## LiAsO$_3$ (lithium metaarsenate) (R$\bar{3}$c)
DFT-PBEsol results
conduction-band effective mass: 0.41 m_0

## In2AlAs3 (P3m1)
DFT-PBEsol results
Debye temperature Θ$_D$ from the average sound velocity: 272.4 K

## Zr3C2 (P63/mmc)
DFT-r2SCAN results
ΔE$_f$: -0.88 eV atom⁻¹

## HfZrSe$_4$ (Cmmm)
LDA (VWN) results
remark: doubtful: it includes the strain energy of another functional's geometry
relative energy vs. the P$\bar{4}$m2 polymorph: -109.3 meV per atom